## BaMgBiF in P4/nmm
DFT (LDA) results
remark: doubtful: it includes the strain energy of another functional's geometry
E_f: -1.97 eV per atom

## BaN3Cl in P21/m
PBEsol+D3 results
remark: doubtful: it includes the strain energy of another functional's geometry
E_f: -1.19 eV per atom

## TaSe3 in P21/m
PET-OMat-S (machine-learned potential) results
remark: doubtful: it includes the strain energy of another functional's geometry
E_f: -0.63 eV per atom

## ScBi4SbTe9 in Cm, two-dimensional (2D) nanosheet, number of layers: 1
SevenNet-l3i5+D3(BJ) (machine-learned potential) results
E_f: -0.29 eV per atom

## Nb5Bi in Cmmm
DFT-HSE06 results
remark: doubtful: it includes the strain energy of another functional's geometry
E_f: -0.03 eV per atom

## MgGaAlSe2Te2 in C2
MS2 results
remark: doubtful: it includes the strain energy of another functional's geometry
E_f: -0.75 eV per atom

## VSnPtSe6 in Cm, two-dimensional (2D) nanosheet, number of layers: 1
rVV10 results
E_f: -0.27 eV per atom

## AgAl3 in Pmmn
PET-OMAD-S (machine-learned potential) results
E_f: -0.04 eV per atom

## Ag3Cu in P4/nmm
DFT (LDA) results
remark: doubtful: it includes the strain energy of another functional's geometry
E_f: 0.06 eV per atom

## Ni4ZnAl3 in P4/mmm
DFT-PBEsol results
E_f: -0.58 eV per atom

## RbTiSe2 in C2/c
DFT-PBEsol results
E_f: -1.17 eV per atom

## ordered Mg0.5Zn0.5CN2 in I212121
PET-OMat-S (machine-learned potential) results
E_f: -0.39 eV per atom

## Tl4NiPtBr8 in I4/mmm
r2SCAN+rVV10 results
remark: doubtful: it includes the strain energy of another functional's geometry
E_f: -0.85 eV per atom

## PbTe2 in Pnnm
SCAN results
remark: doubtful: it includes the strain energy of another functional's geometry
E_f: -0.18 eV per atom

## ordered In0.25Al0.75As0.25Sb0.75 in Cm
r2SCAN+SOC results
remark: doubtful: it includes the strain energy of another functional's geometry
E_f: -0.31 eV per atom

## In2SnO5 in Cmcm
MACE-MPA-0+D3(BJ) (machine-learned potential) results
E_f: -1.80 eV per atom

## Mg3V2O8 in Cmce
LAK results
remark: doubtful: it includes the strain energy of another functional's geometry
E_f: -2.93 eV per atom

## Li2TlAsSe4 in I-42m
MS-PBEl results
E_f: -0.61 eV per atom

## Zn2In2S5 in R3m
HSE06+D3(BJ) results
remark: doubtful: it includes the strain energy of another functional's geometry
E_f: -0.84 eV per atom

## ordered Cs0.5KNa0.5AuAs in Pm
DFT-PBEsol results
E_f: -0.44 eV per atom

## ordered PuSb0.25P0.75 in Pm-3m
DFT-r2SCAN results
E_f: -1.34 eV per atom

## BaMg6Ag2 in P4/mmm
DFT-HSE06 results
remark: doubtful: it includes the strain energy of another functional's geometry
E_f: -0.12 eV per atom

## La3Cu4P4O2 in I4/mmm
DFT-r2SCAN results
E_f: -1.57 eV per atom

## HgGeSe in P21/m
DFT-HSE06 results
remark: doubtful: it includes the strain energy of another functional's geometry
E_f: -0.06 eV per atom

## SrCaSCl2 in P2/m
vdW-DF2 results
E_f: -2.63 eV per atom

## HfZr2S3Se3 in Cm
BEEF-vdW results
remark: doubtful: it includes the strain energy of another functional's geometry
E_f: -1.47 eV per atom

## RhSn2 in I4/mcm
DFT (LDA) results
remark: doubtful: it includes the strain energy of another functional's geometry
E_f: -0.42 eV per atom

## Ge3As2P in C2/m
DFT (LDA) results
remark: doubtful: it includes the strain energy of another functional's geometry
E_f: 0.00 eV per atom

## Sc2Rh6B in Fm-3m
r2SCAN+SOC results
remark: doubtful: it includes the strain energy of another functional's geometry
E_f: -0.82 eV per atom

## La3Fe2Sb3O14 in R-3m
BEEF-vdW results
remark: doubtful: it includes the strain energy of another functional's geometry
E_f: -2.17 eV per atom

## KNaCuS2 in Cmc21
DFT-PBEsol results
E_f: -0.73 eV per atom

## Li3Hg2In3S8 in P-4
DFT (LDA) results
remark: doubtful: it includes the strain energy of another functional's geometry
E_f: -0.83 eV per atom